DFT results

| compound | space group | system | functional | result |
|---|---|---|---|---|
| Ir1 O6 Ru2 | P-3m1 | - | DFT-PBEsol | elastic constant C33 448.4 GPa; elastic constant C44 147.2 GPa; Poisson's ratio (Hill average) 0.371; longitudinal speed of sound in a polycrystal 6.707 km/s; transverse speed of sound in a polycrystal 3.034 km/s; elastic Debye temperature 484.1 K |
| SrLa2Se2F4 | I4/mmm | on the lattice of SrLa2S2F4 | DFT-PBEsol | elastic constant C33 153.6 GPa; elastic constant C44 52.43 GPa; Poisson's ratio (Hill average) 0.301; longitudinal speed of sound in a polycrystal 5.315 km/s; transverse speed of sound in a polycrystal 2.834 km/s; elastic Debye temperature 362.6 K |
| Ge1 In6 Sr2 | P-3m1 | - | DFT-PBEsol | elastic constant C33 62.38 GPa; elastic constant C44 19.15 GPa; Poisson's ratio (Hill average) 0.316; longitudinal speed of sound in a polycrystal 3.242 km/s; transverse speed of sound in a polycrystal 1.682 km/s; elastic Debye temperature 187.3 K |
| TiPdGe | P-6m2 | - | hybrid DFT (HSE06) | elastic constant C33 259.5 GPa; elastic constant C44 55.59 GPa; Poisson's ratio (Hill average) 0.323; longitudinal speed of sound in a polycrystal 5.546 km/s; transverse speed of sound in a polycrystal 2.833 km/s; elastic Debye temperature 381.4 K |
| U2CoC2 | I4/mmm | - | hybrid DFT (HSE06) | elastic constant C33 326.5 GPa; elastic constant C44 10.62 GPa; Poisson's ratio (Hill average) 0.418 |
| C2 In2 V1 Zr3 | P3m1 | - | hybrid DFT (HSE06) | elastic constant C33 251.0 GPa; elastic constant C44 87.95 GPa; Poisson's ratio (Hill average) 0.209; longitudinal speed of sound in a polycrystal 6.048 km/s; transverse speed of sound in a polycrystal 3.668 km/s; elastic Debye temperature 469.9 K |
| Al8 Cu1 | I4/mmm | - | DFT-PBEsol | elastic constant C33 150.4 GPa; elastic constant C44 48.22 GPa; Poisson's ratio (Hill average) 0.280; longitudinal speed of sound in a polycrystal 6.785 km/s; transverse speed of sound in a polycrystal 3.753 km/s; elastic Debye temperature 499.2 K |
| SrPbZn2O2S2 | P3m1 | - | rev-vdW-DF2 | elastic constant C33 97.04 GPa; elastic constant C44 30.62 GPa; Poisson's ratio (Hill average) 0.313 |